DFT results

DFT (r2SCAN) predicts that Ti$_{3}$Mo$_{3}$Si$_{2}$ (space group R32) (remark: the magnetic order is undecided) has a magnetic moment of 0.1 Bohr magnetons per atom.